Calculated properties

Experimentally, Sc2Si2O7 (C2/m) has a refractive index of 1.754 (at 589 nm, least principal value). With PBEsol, we obtain for thortveitite-type scandium pyrosilicate an ε_∞ (isotropic average) of 3.596 and a n_∞ (orientational average) of 1.896.

Calculations on Sc7AlN8 (space group #166) with r2SCAN+D3(BJ) yield an ε_∞ (isotropic average) of 9.480 and a n_∞ (orientational average) of 3.079.

Calculations on β-zinc pyrovanadate with PBEsol yield an ε_∞ (isotropic average) of 5.601 and a n_∞ (orientational average) of 2.367.

With PBEsol, we obtain for RbK2ReO4 (space group #82) an ε_∞ (isotropic average) of 3.173 and a n_∞ (orientational average) of 1.781.

Calculations on RbMgSb (space group #129) with PBEsol (remark: doubtful) yield an ε_∞ (isotropic average) of 7.840 and a n_∞ (orientational average) of 2.800.

With LDA, we obtain for rhombohedral strontium monouranate an ε_∞ (isotropic average) of 6.220, a n_∞ (orientational average) of 2.494 and an extraordinary minus ordinary refractive index of -0.415.

With PBEsol, we obtain for K5RbBr6 (space group #8) an ε_∞ (isotropic average) of 2.613 and a n_∞ (orientational average) of 1.616.

Calculations on KNa2Au3C6 (space group #12) with PBEsol yield an ε_∞ (isotropic average) of 4.735 and a n_∞ (orientational average) of 2.176.